Calculated properties

According to r2SCAN+rVV10 with HSE06 band edges, the RbTbS2(10-14) [R-3m]/ZrSe2(0001) [P-3m1] heterojunction (remark: 4f levels left out) has an Ev(RbTbS2) - Ev(ZrSe2) of 0.113 eV and an Ec(RbTbS2) - Ec(ZrSe2) of 2.39 eV.
According to r2SCAN+rVV10 with HSE06 band edges, the CaSc2O4(001) [Pnma]/ScVO4(110) [I41/amd] heterojunction has an Ev(CaSc2O4) - Ev(ScVO4) of 0.476 eV and an Ec(CaSc2O4) - Ec(ScVO4) of 1.53 eV.
According to r2SCAN+rVV10 with HSE06 band edges, the Si(100) [Fd-3m]/As2Te3(001) [C2/m] heterojunction has an Ev(Si) - Ev(As2Te3) of -0.274 eV and an Ec(Si) - Ec(As2Te3) of 0.177 eV.
According to r2SCAN+rVV10 with HSE06 band edges, the SrZn2As2(0001) [P-3m1]/ZnS(110) [F-43m] heterojunction has an Ev(SrZn2As2) - Ev(ZnS) of 1.52 eV and an Ec(SrZn2As2) - Ec(ZnS) of -0.792 eV.